Computed values

formula, space group, case, functional, result
delafossite copper aluminum oxide, "R-3m, No. 166", -2% [0001] uniaxial strain, MS-PBEl, ΔE vs. the undeformed cell 7.235 meV per atom; longitudinal stress in uniaxial tension (+) or compression (−) -10.68 GPa
Sr2Zn2GeSn, P-6m2, -, r²SCAN, calculated bandgap 0.0 eV